Computed values

Formula; Space group; Functional; Remark; Result
orthorhombic TaCo3Ir intermetallic; Cmmm; r²SCAN; -; "largest atomic moment 1.91 μB; magnetisation 0.73 T; size of the spin polarisation at Fermi level 49 %; lead of parallel spins over the best other order 88 meV per magnetic atom"
orthorhombic MnPdAu intermetallic; Imm2; r²SCAN; -; "largest atomic moment 4.15 μB; magnetisation 0.00 T; size of the spin polarisation at Fermi level 0.0 %; lead of parallel spins over the best other order -64 meV per magnetic atom"
CoGeF8; P21/c; r2SCAN+U; the magnetic order is undecided; "largest atomic moment 2.29 μB; magnetisation 0.28 T; lead of parallel spins over the best other order 0.0 meV per magnetic atom"
CeRe5B4; P2/m; r²SCAN; -; "largest atomic moment 0.67 μB; magnetisation 0.00 T; size of the spin polarisation at Fermi level 0.0 %; lead of parallel spins over the best other order -4.7 meV per magnetic atom"